Simulation summary

Substitutional scandium on the silicon site in β-Si₃N₄ (charge -1, no free-carrier scattering, 1e20 defects/cm³, averaged over directions) was studied in HSE06 (partly with r2SCAN force constants) + T-matrix and Boltzmann transport (remark: the same calculation in r2SCAN missed its lab check on dopants that give free carriers; the defect's scattering is probably a little low; this method makes the pure crystal's conductivity far too high), where its defect-induced thermal resistivity at 300 K equals 7.4 m K/kW.